| crystal | case | theory | remark | E_t − E_V (+1/0, m-HfO2) [eV] | E_t − E_V (0/-1, m-HfO2) [eV] |
|---|---|---|---|---|---|
| H interstitial defect in the vicinity of the monoclinic HfO2(001)/a-SiO2 interface | 3.2 Å into the amorphous SiO2 from interface 2, bonded to 1 O at charge +1, bonded to 1 Si at charge -1 | TASK | one site in one model; a metastable level in HSE06; its depth differs with its charge; the same calculation in HSE06 missed its lab check | 5.35 | 2.81 |